Within rev-vdW-DF2//r2SCAN+rVV10, the reaction O-Mo(NtBu)2(NMe2)* + H2O → O-Mo(NtBu)(NHtBu)(NMe2)(OH)* (addition across a double bond; following O-H* + Mo(NtBu)2(NMe2)2 → O-Mo(NtBu)2(NMe2)* + HNMe2; the grafted Mo is bonded to one O of the surface) on alpha-cristobalite SiO2 (101) surface, single silanol coverage 4.9 /nm² (1.63 nm² surface cell) (remark: not checked against measurements) is found to have an activation barrier (from the adsorbed state) of 0.54 eV, a transition-state energy (relative to the separated reactants) of -0.15 eV and a reverse barrier of 0.35 eV.